Computed values

Crystal & Space group & System & Functional & Remark & Result & experiment \\
\hline
SnCSi6 & R3m & - & PET-MAD-S 1.6 (machine-learned potential) & - & lowest Γ-point phonon frequency excluding acoustic modes (imaginary reported as negative) 120.2 cm⁻¹ & - \\
CdHgTe2 & P3m1, no. 156 & biaxially strained by -1% in the (0001) plane & LDA & - & lowest Γ-point phonon frequency excluding acoustic modes (imaginary reported as negative) 22.07 cm⁻¹ & - \\
FeZnO2 & P-6m2, no. 187 & - & vdW-DF-cx & not the ground state & lowest Γ-point phonon frequency excluding acoustic modes (imaginary reported as negative) 132.2 cm⁻¹ & - \\
CuSn4 & Ccce & - & PET-MAD-S 1.6 (machine-learned potential) & doubtful: it relaxed to a cell whose proportions differ from the given one's by over 8% & lowest Γ-point phonon frequency excluding acoustic modes (imaginary reported as negative) 28.30 cm⁻¹ & - \\
Ta2SiGe & Pmmm & - & PET-MAD-S 1.6 (machine-learned potential) & - & lowest Γ-point phonon frequency excluding acoustic modes (imaginary reported as negative) -110.1 cm⁻¹ & - \\
wurtzite GaN & P63mc & +0.75% biaxial strain in the (0001) plane & vdW-DF2 & - & lowest Γ-point phonon frequency excluding acoustic modes (imaginary reported as negative) 131.8 cm⁻¹ & - \\
Sc4GaN5 & C2/m, no. 12 & - & PBE & - & lowest Γ-point phonon frequency excluding acoustic modes (imaginary reported as negative) 106.0 cm⁻¹; mean electronic dielectric constant ε∞ 10.31; mean long-wavelength refractive index 3.210 & - \\
CdZnS2 & P3m1 & - & PBEsol & - & lowest Γ-point phonon frequency excluding acoustic modes (imaginary reported as negative) 52.03 cm⁻¹ & - \\
CdMgAl4O8 & F-43m & - & SevenNet-l3i5 (machine-learned potential) & - & lowest Γ-point phonon frequency excluding acoustic modes (imaginary reported as negative) 156.7 cm⁻¹ & - \\
C & Fd-3m, no. 227 & +3% biaxial strain in (110), no Poisson relaxation & AIREBO (force field) & - & lowest Γ-point phonon frequency excluding acoustic modes (imaginary reported as negative) 1433 cm⁻¹ & - \\
layered hexagonal AlN & - & - & r2SCAN+D4 & - & lowest Γ-point phonon frequency excluding acoustic modes (imaginary reported as negative) 275.5 cm⁻¹; mean electronic dielectric constant ε∞ 4.286; mean long-wavelength refractive index 2.070; ne − no 0.092 & AlN (P63mc): electronic permittivity = 4.6, refractive index = 2.19 (at 589 nm) \\
InF3 & Pm-3m, no. 221 & biaxially strained by -2% in the (110) plane & PBE & - & lowest Γ-point phonon frequency excluding acoustic modes (imaginary reported as negative) 70.10 cm⁻¹ & - \\
BeLu2P2S & P-6m2, no. 187 & - & PBE & - & lowest Γ-point phonon frequency excluding acoustic modes (imaginary reported as negative) 12.41 cm⁻¹ & - \\
antiperovskite Ca3SnO & Pm-3m & +1.5% uniaxial strain along [001] & PBE & - & lowest Γ-point phonon frequency excluding acoustic modes (imaginary reported as negative) 98.66 cm⁻¹ & - \\
SnSi3O8 & P-4m2, no. 115 & - & SevenNet-0 (machine-learned potential) & - & lowest Γ-point phonon frequency excluding acoustic modes (imaginary reported as negative) -132.1 cm⁻¹ & - \\
Ag2VNbO6 & Fm-3m & on the lattice of Na2VNbO6 & PBEsol & - & lowest Γ-point phonon frequency excluding acoustic modes (imaginary reported as negative) -312.8 cm⁻¹ & - \\
Zn6SeS2Te3 & P31m, no. 157 & - & PBEsol & - & lowest Γ-point phonon frequency excluding acoustic modes (imaginary reported as negative) 47.04 cm⁻¹ & - \\
LiCa3MgB3N6 & R-3m, no. 166 & biaxially strained by +1.2% in the (0001) plane & PBEsol & - & lowest Γ-point phonon frequency excluding acoustic modes (imaginary reported as negative) 116.4 cm⁻¹; mean electronic dielectric constant ε∞ 4.580; mean long-wavelength refractive index 2.140; ne − no -0.036 & - \\
YPb2Ge2 & P-3m1, no. 164 & - & PET-MAD-S 1.6 (machine-learned potential) & - & lowest Γ-point phonon frequency excluding acoustic modes (imaginary reported as negative) 44.31 cm⁻¹ & - \\
ZnHgSeTe & P3m1, no. 156 & - & PBE & - & lowest Γ-point phonon frequency excluding acoustic modes (imaginary reported as negative) 29.03 cm⁻¹ & - \\
HfSnS2Se2 & P3m1, no. 156 & uniaxial strain ε = -1.5% along [11-20] & r2SCAN+D3(BJ) & - & lowest Γ-point phonon frequency excluding acoustic modes (imaginary reported as negative) 18.89 cm⁻¹ & - \\
Cs2PtC2 & P-3m1, no. 164 & uniaxial strain ε = +4.5% along [0001] & PBEsol & - & lowest Γ-point phonon frequency excluding acoustic modes (imaginary reported as negative) 28.30 cm⁻¹; mean electronic dielectric constant ε∞ 5.684; mean long-wavelength refractive index 2.384 & - \\
MgZnSe2 & P3m1, no. 156 & biaxially strained by -1.6% in the (0001) plane & PET-MAD-S 1.6 (machine-learned potential) & - & lowest Γ-point phonon frequency excluding acoustic modes (imaginary reported as negative) 54.86 cm⁻¹ & - \\
Pb2HfTiO6 & P4mm & - & r2SCAN & - & lowest Γ-point phonon frequency excluding acoustic modes (imaginary reported as negative) 41.76 cm⁻¹ & - \\
Zr3WMo2N6 & P3m1, no. 156 & - & PET-MAD-S 1.6 (machine-learned potential) & - & lowest Γ-point phonon frequency excluding acoustic modes (imaginary reported as negative) 76.24 cm⁻¹ & - \\
Sc2GaAlO6 & Cm, no. 8 & - & SevenNet-0 (machine-learned potential) & - & lowest Γ-point phonon frequency excluding acoustic modes (imaginary reported as negative) 73.45 cm⁻¹ & - \\
rutile (TiO2) & - & uniaxial strain ε = -1% along [001] & Buckingham (force field) & - & lowest Γ-point phonon frequency excluding acoustic modes (imaginary reported as negative) 144.6 cm⁻¹ & - \\
CoAl2Ni & Cm, no. 8 & - & SevenNet-l3i5 (machine-learned potential) & - & lowest Γ-point phonon frequency excluding acoustic modes (imaginary reported as negative) 158.2 cm⁻¹ & - \\
In7P2As5 & R3m, no. 160 & - & GFN1-xTB (tight binding) & - & lowest Γ-point phonon frequency excluding acoustic modes (imaginary reported as negative) 11.81 cm⁻¹ & - \\
Na3PSe3 & P2_13, no. 198 & - & PET-OMAD-S (machine-learned potential) & - & lowest Γ-point phonon frequency excluding acoustic modes (imaginary reported as negative) 50.51 cm⁻¹ & - \\
PtFe3 & P4/mmm, no. 123 & keeping the MnFe3 lattice & MACE-MPA-0 (machine-learned potential) & - & lowest Γ-point phonon frequency excluding acoustic modes (imaginary reported as negative) 168.3 cm⁻¹ & - \\
NaMgAs & P4/nmm, no. 129 & uniaxial strain ε = +0.75% along [001] & PBE & - & lowest Γ-point phonon frequency excluding acoustic modes (imaginary reported as negative) 82.95 cm⁻¹ & - \\